Computed values

Bi1 S2 (C2/m, No. 12) | r2SCAN+rVV10 | computed spin-orbit-corrected direct band-gap energy: 1.28 eV